Compound & Symmetry & Case & Method & Remark & c lattice constant [Å] \\
\hline
TiW2NbO8 & Pmm2, orthorhombic & substitutional Ta impurity at the W site (TaW) (site 2 of 2), 1 out of 4 & DFT (PBEsol) & doubtful & 8.275 \\